When the Zn$_{11}$Sn$_3$Ge$_4$Sb$_2$Te$_{10}$(105) surface (No. 119) is calculated with DFT-PBEsol, the surface energy is 0.53 J/m2. When the Y$_2$NiIr(100) surface (No. 11) (treated as non-magnetic) is calculated with DFT-r2SCAN, the surface energy is 1.00 J/m2.